{"compound": "monoclinic P21/c ZrO2 with 6.25% cation-site La doping and 1.56% of O sites vacant for charge compensation", "system": "fully relaxed, single Zr30La2O63 SQS", "method": "DFT-PBEsol", "remark": "not checked against measurements", "mean optical dielectric constant": 5.27}
{"compound": "polar orthorhombic (Pca21) Hf0.5Zr0.5O2 with Lu on 12.5% of the cation sites and Ta on 12.5% of the cation sites", "system": "stress-free, one quasi-random Hf12Zr12Lu4Ta4O64 cell", "method": "DFT-HSE06", "remark": "not checked against measurements", "mean optical dielectric constant": 4.56}